{"compound": "aluminium orthovanadate (AlVO4)", "space_group": "F-43m, No. 216", "method": "r2SCAN+rVV10", "calculated band-gap energy [eV]": 3.87}
{"compound": "Cs2ThCl4IBr", "space_group": "Cm, No. 8", "method": "DD-PBE0", "calculated band-gap energy [eV]": 6.86}
{"compound": "palladium indium germanide Pd5InGe", "space_group": "P4/mmm, No. 123", "method": "DFT-HSE06", "calculated band-gap energy [eV]": 0.00}
{"compound": "yttrium palladium germanide Y2Pd2Ge", "space_group": "Immm, No. 71", "system": "cell parameters taken from La2Pd2Ge", "method": "SCAN", "calculated band-gap energy [eV]": 0.00}
{"compound": "B19 WIr", "system": "biaxial ε_∥ = -0.75%, (010) plane", "method": "DFT-HSE06", "calculated band-gap energy [eV]": 0.00}
{"compound": "Y4O4I3Br", "space_group": "Cm", "method": "rVV10", "calculated band-gap energy [eV]": 2.95}
{"compound": "scandium niobium sulfide ScNbS4", "space_group": "P2/c, No. 13", "method": "DFT-HSE06", "calculated band-gap energy [eV]": 1.01}
{"compound": "rhenium vanadium boride ReVB2", "space_group": "Amm2, No. 38", "method": "PBEsol+DMFT", "calculated band-gap energy [eV]": 0.00}
{"compound": "CsK3SSe", "space_group": "R3m, No. 160", "method": "AK13", "calculated band-gap energy [eV]": 5.92}
{"compound": "Ga3Al3B2P8", "space_group": "R3m, No. 160", "method": "HISS+SOC", "calculated band-gap energy [eV]": 1.84}
{"compound": "BaV2As2O11", "space_group": "R-3m", "system": "on the lattice of BaTa2As2O11", "method": "DD-PBE0", "calculated band-gap energy [eV]": 1.66}
{"compound": "In-Al compound In2Al", "space_group": "P4/mmm, No. 123", "method": "DFT-HSE06", "calculated band-gap energy [eV]": 0.00}